Calculated properties

scalar-relativistic r²SCAN gives a single gas-phase pair of neutral He and Hf atoms (lowest electronic state found, the interaction energy over the bare nuclei's repulsion) (remark: not checked against measurements; lacks spin-orbit coupling, which matters here) a screening function at r = 0.6 Å of 0.0400, a screening function at r = 0.7 Å of 0.0279, a screening function at r = 0.8 Å of 0.0200, a screening function at r = 0.9 Å of 0.0145, a screening function at r = 1 Å of 0.0105 and a screening function at r = 1.1 Å of 0.00745.
scalar-relativistic r²SCAN gives a single gas-phase pair of neutral Ta and Os atoms (lowest electronic state found, the interaction energy over the bare nuclei's repulsion) (remark: not checked against measurements) a screening function at r = 0.45 Å of 0.0413, a screening function at r = 0.5 Å of 0.0322, a screening function at r = 0.6 Å of 0.0195, a screening function at r = 0.7 Å of 0.0123, a screening function at r = 0.8 Å of 0.00791 and a screening function at r = 0.9 Å of 0.00514.
scalar-relativistic r²SCAN gives a single gas-phase pair of neutral He and Pd atoms (lowest electronic state found, the interaction energy over the bare nuclei's repulsion) (remark: not checked against measurements) a screening function at r = 1.3 Å of 0.00263, a screening function at r = 1.4 Å of 0.00154, a screening function at r = 1.5 Å of 0.000865, a screening function at r = 1.6 Å of 0.000454, a screening function at r = 1.8 Å of 8.34e-05 and a screening function at r = 2 Å of -1.55e-05.
scalar-relativistic r²SCAN gives a single gas-phase pair of neutral Te and W atoms (lowest electronic state found, the interaction energy over the bare nuclei's repulsion) (remark: not checked against measurements) a screening function at r = 0.4 Å of 0.0603, a screening function at r = 0.45 Å of 0.0469, a screening function at r = 0.5 Å of 0.0372, a screening function at r = 0.6 Å of 0.0244, a screening function at r = 0.7 Å of 0.0163 and a screening function at r = 0.8 Å of 0.0110.
scalar-relativistic r²SCAN predicts that an isolated pair of neutral Se and Lu atoms (lowest electronic state found, the interaction energy over the bare nuclei's repulsion) (remark: not checked against measurements) has a screening function at r = 0.8 Å of 0.0113, a screening function at r = 0.9 Å of 0.00779, a screening function at r = 1 Å of 0.00543, a screening function at r = 1.1 Å of 0.00379, a screening function at r = 1.2 Å of 0.00266 and a screening function at r = 1.3 Å of 0.00187.
scalar-relativistic r²SCAN predicts that a single gas-phase pair of neutral Sc and Ba atoms (lowest electronic state found, the interaction energy over the bare nuclei's repulsion) (remark: not checked against measurements) has a screening function at r = 0.25 Å of 0.173, a screening function at r = 0.3 Å of 0.133, a screening function at r = 0.35 Å of 0.105, a screening function at r = 0.4 Å of 0.0846, a screening function at r = 0.45 Å of 0.0694 and a screening function at r = 0.5 Å of 0.0569.
scalar-relativistic r²SCAN predicts that an isolated pair of neutral F and In atoms (lowest electronic state found, the interaction energy over the bare nuclei's repulsion) (remark: not checked against measurements) has a screening function at r = 0.2 Å of 0.258, a screening function at r = 0.25 Å of 0.199, a screening function at r = 0.3 Å of 0.156, a screening function at r = 0.35 Å of 0.126, a screening function at r = 0.4 Å of 0.104 and a screening function at r = 0.45 Å of 0.0854.
scalar-relativistic r²SCAN predicts that a single gas-phase pair of neutral Co and Zn atoms (lowest electronic state found, the interaction energy over the bare nuclei's repulsion) (remark: not checked against measurements) has a screening function at r = 0.6 Å of 0.0342, a screening function at r = 0.7 Å of 0.0234 and a screening function at r = 0.8 Å of 0.0163.
scalar-relativistic r²SCAN predicts that a single gas-phase pair of neutral S and Rh atoms (lowest electronic state found, the interaction energy over the bare nuclei's repulsion) (remark: not checked against measurements) has a screening function at r = 0.25 Å of 0.187, a screening function at r = 0.3 Å of 0.149, a screening function at r = 0.35 Å of 0.121, a screening function at r = 0.4 Å of 0.0967, a screening function at r = 0.45 Å of 0.0777 and a screening function at r = 0.5 Å of 0.0633.
scalar-relativistic r²SCAN predicts that an isolated pair of neutral S and Ge atoms (lowest electronic state found, the interaction energy over the bare nuclei's repulsion) (remark: not checked against measurements) has a screening function at r = 1.1 Å of 0.00744, a screening function at r = 1.2 Å of 0.00500, a screening function at r = 1.3 Å of 0.00309, a screening function at r = 1.4 Å of 0.00162, a screening function at r = 1.5 Å of 0.000523 and a screening function at r = 1.6 Å of -0.000270.
scalar-relativistic r²SCAN predicts that a single gas-phase pair of neutral Si and S atoms (lowest electronic state found, the interaction energy over the bare nuclei's repulsion) (remark: not checked against measurements) has a screening function at r = 0.4 Å of 0.136, a screening function at r = 0.45 Å of 0.113, a screening function at r = 0.5 Å of 0.0922, a screening function at r = 0.6 Å of 0.0633, a screening function at r = 0.7 Å of 0.0453 and a screening function at r = 0.8 Å of 0.0335.
scalar-relativistic r²SCAN gives a single gas-phase pair of neutral Br and Nb atoms (lowest electronic state found, the interaction energy over the bare nuclei's repulsion) (remark: not checked against measurements) a screening function at r = 1.3 Å of 0.00324, a screening function at r = 1.4 Å of 0.00222, a screening function at r = 1.5 Å of 0.00148, a screening function at r = 1.6 Å of 0.000938, a screening function at r = 1.8 Å of 0.000229 and a screening function at r = 2 Å of -0.000171.